{"compound": "CsYS4", "space_group": "P4/nbm", "method": "r2SCAN+rVV10", "acceptor ionisation energy in the hydrogen-like model [meV]": 185.9, "hydrogenic acceptor radius [Å]": 4.2, "ionisation energy of a hydrogen-like donor [meV]": 175.1, "donor Bohr radius [Å]": 4.8, "ε_static (point-charge screening)": 8.9}
{"compound": "SnSeS", "space_group": "P2_1/c, no. 14", "method": "r2SCAN+rVV10", "acceptor ionisation energy in the hydrogen-like model [meV]": 152.9, "hydrogenic acceptor radius [Å]": 5.8, "ionisation energy of a hydrogen-like donor [meV]": 59.5, "donor Bohr radius [Å]": 15.0, "ε_static (point-charge screening)": 8.1}
{"compound": "NaSrP", "space_group": "P-62m, no. 189", "method": "r2SCAN+rVV10", "acceptor ionisation energy in the hydrogen-like model [meV]": 45.2, "hydrogenic acceptor radius [Å]": 10.0, "ionisation energy of a hydrogen-like donor [meV]": 26.7, "donor Bohr radius [Å]": 17.1, "ε_static (point-charge screening)": 15.3}
{"compound": "Ruddlesden-Popper Ba2ZrO4", "space_group": "I4/mmm", "method": "r2SCAN meta-GGA", "acceptor ionisation energy in the hydrogen-like model [meV]": 65.1, "hydrogenic acceptor radius [Å]": 3.5, "ε_static (point-charge screening)": 34.0}
{"compound": "LaOS", "space_group": "Cmce, no. 64", "method": "r2SCAN+rVV10", "acceptor ionisation energy in the hydrogen-like model [meV]": 129.2, "hydrogenic acceptor radius [Å]": 3.9, "ionisation energy of a hydrogen-like donor [meV]": 116.1, "donor Bohr radius [Å]": 4.18, "ε_static (point-charge screening)": 14.6}
{"compound": "Ag5Au3S4", "space_group": "P1, no. 1", "method": "r2SCAN meta-GGA", "acceptor ionisation energy in the hydrogen-like model [meV]": 160.7, "hydrogenic acceptor radius [Å]": 3.4, "ionisation energy of a hydrogen-like donor [meV]": 35.1, "donor Bohr radius [Å]": 16.1, "ε_static (point-charge screening)": 13.0}
{"compound": "AGS (AgGaS2)", "space_group": "P3m1, no. 156", "method": "r2SCAN meta-GGA", "acceptor ionisation energy in the hydrogen-like model [meV]": 16.1, "hydrogenic acceptor radius [Å]": 14.5, "ionisation energy of a hydrogen-like donor [meV]": 7.5, "donor Bohr radius [Å]": 32.7, "ε_static (point-charge screening)": 30.3}
{"compound": "magnesium thiogallate (MgGa2S4)", "space_group": "Imma, no. 74", "method": "r2SCAN meta-GGA", "acceptor ionisation energy in the hydrogen-like model [meV]": 84.3, "hydrogenic acceptor radius [Å]": 5.3, "ionisation energy of a hydrogen-like donor [meV]": 10.1, "donor Bohr radius [Å]": 46.6, "ε_static (point-charge screening)": 15.3}
{"compound": "SiAsTe3", "space_group": "R-3, no. 148", "method": "r2SCAN+rVV10", "acceptor ionisation energy in the hydrogen-like model [meV]": 7.0, "hydrogenic acceptor radius [Å]": 25.6, "ε_static (point-charge screening)": 39.2}